{"formula": "LaAu2AlSi", "sg": "P4/nmm", "xc": "DFT (r2SCAN)", "closest Au–Si contact distance [Å]": 2.47, "closest Au–Al contact distance [Å]": 2.60, "closest La–Si contact distance [Å]": 3.28}